Calculated properties

ZnGaAlO4 [Imma], +1% biaxial strain in the (001) plane, other dimensions held
functional: PBE+D4
computed energy gap: 3.07 eV

Pb3HfTi2O9 (lead hafnium titanium oxide) [Cmmm, No. 65], at 4 GPa
functional: DFT-LDA
computed energy gap: 1.92 eV

rhombohedral perovskite CsGeBr3
functional: HSE06@PBE
computed energy gap: 0.94 eV

ordered Ga0.875Al0.125N [P3m1, No. 156], -1% biaxial strain in the (0001) plane
functional: DFT (PBE)
computed energy gap: 2.13 eV

CoPdNi2 intermetallic [I4/mmm, No. 139]
functional: DFT-LDA
computed energy gap: 0.00 eV

InGa4AlP6 (indium gallium aluminum phosphide) [Cm, No. 8], +1.5% biaxial strain in the (100) plane
functional: HSE06@PBE
computed energy gap: 1.98 eV

Li2NiZrO4 (lithium nickel zirconium oxide) [C2/m, No. 12], -0.8% uniaxial strain along [010]
functional: PW91
computed energy gap: 1.28 eV

L12 LaTl3 [Pm-3m]
functional: DFT (PBEsol)
computed energy gap: 0.00 eV
measured: band gap 0 eV (AuCu3 type, a metal, no gap)

Li12Au4SO11 [Amm2, No. 38]
functional: r2SCAN meta-GGA
computed energy gap: 1.83 eV

BaCaTi2O6 (barium calcium titanium oxide) [Fm-3m, No. 225]
functional: DFT (PBE)
computed energy gap: 1.82 eV

HfZrNb2N4 [P2/m], -0.8% biaxial strain in the (001) plane
functional: DFT (PBEsol)
computed energy gap: 0.00 eV

layered perovskite K2MnF4, -1.5% uniaxial strain along [110]
functional: PBEsol+U
computed energy gap: 3.58 eV

PtPd3Ge4 [Pm]
functional: DFT (PBE)
computed energy gap: 0.00 eV

MoO3 [Cmcm], -2.4% uniaxial strain along [001]
functional: vdW-DF-cx
computed energy gap: 0.00 eV
measured: unstrained MoO3 (α): band gap 3.0 eV (approximate, reported values vary from 2.7 to 3.2 eV)

TaW6 [C2/m], -1.2% biaxial strain in the (001) plane
functional: r2SCAN+SOC
computed energy gap: 0.00 eV

defect pyrochlore AgTaO3
functional: HSE06 hybrid DFT
computed energy gap: 2.47 eV

NbHf3O8 (niobium hafnium oxide) [P2/m, No. 10], +1% uniaxial strain along [010]
functional: DFT (PBE)
computed energy gap: 0.00 eV

FePtPdNi intermetallic [Pmmm, No. 47], -3.6% biaxial strain in the (001) plane
functional: DFT (PBEsol)
computed energy gap: 0.00 eV

Sc2InGaN4 (scandium indium gallium nitride) [P3m1, No. 156]
functional: GW (G0W0@PBE)
computed energy gap: 2.04 eV

ordered Ge0.7Si0.3 [R3m, No. 160], at 2 GPa
functional: PBE0
computed energy gap: 1.59 eV

Cd3GaN (cadmium gallium nitride) [Pm-3m, No. 221], on the lattice of Zn3GaN
functional: DFT (PBEsol)
computed energy gap: 0.00 eV

ordered Hf0.5Zr0.5O2 [Pc, No. 7], -1.5% biaxial strain in the (001) plane
functional: PW91
computed energy gap: 4.11 eV

corundum-type In2O3 [R-3c]
functional: DFT (PBE)
computed energy gap: 1.20 eV
measured: band gap 3.0 eV (corundum type, approximate)

Bi2Te3 (bismuth telluride), 2D sheet, -1% biaxial strain in its plane
functional: DFT (PBEsol)
computed energy gap: 1.04 eV

CaTiO3 (calcium titanium oxide) [P4mm, No. 99], on the lattice of PbTiO3
functional: GW (G0W0@PBE)
computed energy gap: 4.19 eV
measured: unstrained CaTiO3 (Pnma): band gap 3.4 eV

In2GaP3 [Imm2]
functional: DFT (PBE)
computed energy gap: 0.88 eV

PtAgCuAl intermetallic [Pmmm, No. 47], -1.6% uniaxial strain along [010]
functional: optB88-vdW
computed energy gap: 0.00 eV

MoV4N5 (molybdenum vanadium nitride) [R-3m, No. 166], at 8 GPa
functional: rSCAN
computed energy gap: 0.00 eV

14H-SiC [P3m1, No. 156], at 2.5 GPa
functional: PBE0@PBE
computed energy gap: 3.39 eV
measured: SiC (phase not stated) at ambient pressure: band gap 3.26 eV

ZnAl6SiN8 [Pm]
functional: r2SCAN meta-GGA
computed energy gap: 3.92 eV

CsTlCl3 (cesium thallium chloride) [Fm-3m, No. 225], -2% biaxial strain in the (001) plane
functional: rev-vdW-DF2
computed energy gap: 0.76 eV
measured: unstrained CsTlCl3 (perovskite): optical gap 2.5 eV (approximate value)

Ta2NbSi6 (tantalum niobium silicide) [C222, No. 21], at 2.5 GPa
functional: DFT (PBEsol)
computed energy gap: 0.00 eV